DFT results

We ran DFT-PBE on monoclinic Al2InN6Sc2Y in C2, no. 5 and found that its formation energy per atom is -1.10 eV/atom.